a single Ru adatom on Mo(110) with Ge in a quarter of its top layer
functional: transition-state theory on r2SCAN+rVV10
remark: not checked against measurements; the added element's arrangement is assumed
single-path hopping rate in the most favorable direction at 25 °C: 1.7 s⁻¹
single-path hopping rate in the most favorable direction at 100 °C: 430 s⁻¹
single-path hopping rate in the most favorable direction at 250 °C: 240000 s⁻¹
single-path hopping rate in the most favorable direction at 400 °C: 7.9e+06 s⁻¹

isolated Cu adatom on Cu(100) carrying one S atom per four surface atoms
functional: transition-state theory on r2SCAN+rVV10
remark: not checked against measurements; the added element's arrangement is assumed
single-path hopping rate in the most favorable direction at 25 °C: 0.11 s⁻¹
single-path hopping rate in the most favorable direction at 100 °C: 63 s⁻¹
single-path hopping rate in the most favorable direction at 250 °C: 84000 s⁻¹
single-path hopping rate in the most favorable direction at 400 °C: 4.5e+06 s⁻¹

Mo monomer on Rh(111)
functional: transition-state theory on RPBE with PBEsol's prefactor
remark: the same calculation in r2SCAN+rVV10 missed its lab check on barriers
single-path hopping rate in the most favorable direction at 25 °C: 290000 s⁻¹
single-path hopping rate in the most favorable direction at 100 °C: 7.7e+06 s⁻¹
single-path hopping rate in the most favorable direction at 250 °C: 3.2e+08 s⁻¹
single-path hopping rate in the most favorable direction at 400 °C: 2.6e+09 s⁻¹

adsorbed Mo monomer on a pseudomorphic Pt double layer on Ir(111)
functional: transition-state theory on RPBE with r2SCAN+rVV10's prefactor
remark: not checked against measurements; functionals disagree on its spin; the added element's arrangement is assumed; only a scale, as the barrier is under 3 kT
single-path hopping rate in the most favorable direction at 400 °C: 1.9e+11 s⁻¹

one Mo atom adsorbed on the Co(0001) slab with an applied equibiaxial tensile strain of 1.5%
functional: transition-state theory on r2SCAN+rVV10 with RPBE's prefactor
remark: not checked against measurements; functionals disagree on its spin
single-path hopping rate in the most favorable direction at 25 °C: 1.4e+08 s⁻¹
single-path hopping rate in the most favorable direction at 100 °C: 1e+09 s⁻¹
single-path hopping rate in the most favorable direction at 250 °C: 1e+10 s⁻¹
single-path hopping rate in the most favorable direction at 400 °C: 3.7e+10 s⁻¹

isolated Pd_ad on pseudomorphic Pd_2ML/Ru(0001)
functional: transition-state theory on PBEsol with r2SCAN+rVV10's prefactor
remark: not checked against measurements; the added element's arrangement is assumed; only a scale, as the barrier is under 3 kT
single-path hopping rate in the most favorable direction at 250 °C: 1.4e+11 s⁻¹
single-path hopping rate in the most favorable direction at 400 °C: 2.4e+11 s⁻¹

a single Ru adatom on two layers of pseudomorphic Ag on W(110)
functional: transition-state theory on RPBE with r2SCAN+rVV10's prefactor
remark: not checked against measurements; a lower route may have been missed; a lower site may have been missed; the adatom is partly embedded, or the surface buckles under it; probably depends on the cell's size; the added element's arrangement is assumed
single-path hopping rate in the most favorable direction at 25 °C: 1e+07 s⁻¹
single-path hopping rate in the most favorable direction at 100 °C: 1.2e+08 s⁻¹
single-path hopping rate in the most favorable direction at 250 °C: 2.2e+09 s⁻¹
single-path hopping rate in the most favorable direction at 400 °C: 1.1e+10 s⁻¹

isolated manganese atom adsorbed on the graphene basal plane
functional: transition-state theory on r2SCAN+rVV10
remark: this method missed its lab check on barriers; the prefactor is assumed, and may be tenfold off; only a scale, as the barrier is under 3 kT
single-path hopping rate in the most favorable direction at 250 °C: 6.8e+11 s⁻¹
single-path hopping rate in the most favorable direction at 400 °C: 1.6e+12 s⁻¹

Al monomer on Ta(110)
functional: transition-state theory on RPBE with r2SCAN+rVV10's prefactor
remark: the same calculation in r2SCAN+rVV10 missed its lab check on barriers
single-path hopping rate in the most favorable direction at 25 °C: 2.5e+06 s⁻¹
single-path hopping rate in the most favorable direction at 100 °C: 4.6e+07 s⁻¹
single-path hopping rate in the most favorable direction at 250 °C: 1.3e+09 s⁻¹
single-path hopping rate in the most favorable direction at 400 °C: 8.2e+09 s⁻¹

single Mo adatom on clean NiSi(010) (Pnma setting with b as the shortest axis)
functional: transition-state theory on rev-vdW-DF2 with r2SCAN+rVV10's prefactor
remark: the same calculation in r2SCAN+rVV10 missed its lab check on barriers; the thin slab distorts; the surface is metastable, as it has a lower form
single-path hopping rate in the most favorable direction at 25 °C: 9.1e-23 s⁻¹
single-path hopping rate in the most favorable direction at 100 °C: 9.5e-16 s⁻¹
single-path hopping rate in the most favorable direction at 250 °C: 9.6e-08 s⁻¹
single-path hopping rate in the most favorable direction at 400 °C: 0.0026 s⁻¹

Ru monomer on Pt(100)
functional: transition-state theory on r2SCAN+rVV10
remark: this method missed its lab check on barriers
single-path hopping rate in the most favorable direction at 25 °C: 5.3e-10 s⁻¹
single-path hopping rate in the most favorable direction at 100 °C: 1.3e-05 s⁻¹
single-path hopping rate in the most favorable direction at 250 °C: 1.2 s⁻¹
single-path hopping rate in the most favorable direction at 400 °C: 720 s⁻¹

Au monomer on Ag(111)
functional: transition-state theory on RPBE with r2SCAN+rVV10's prefactor
remark: the same calculation in r2SCAN+rVV10 missed its lab check on barriers
single-path hopping rate in the most favorable direction at 25 °C: 5.7e+10 s⁻¹

isolated Ni adatom on the bare TiN(100) surface
functional: transition-state theory on r2SCAN+rVV10
remark: this method missed its lab check on barriers
single-path hopping rate in the most favorable direction at 25 °C: 17000 s⁻¹
single-path hopping rate in the most favorable direction at 100 °C: 640000 s⁻¹
single-path hopping rate in the most favorable direction at 250 °C: 4.2e+07 s⁻¹
single-path hopping rate in the most favorable direction at 400 °C: 4.2e+08 s⁻¹

Ru monomer on Ni(100)
functional: transition-state theory on RPBE
remark: the same calculation in r2SCAN+rVV10 missed its lab check on barriers
single-path hopping rate in the most favorable direction at 25 °C: 0.014 s⁻¹
single-path hopping rate in the most favorable direction at 100 °C: 10 s⁻¹
single-path hopping rate in the most favorable direction at 250 °C: 20000 s⁻¹
single-path hopping rate in the most favorable direction at 400 °C: 1.3e+06 s⁻¹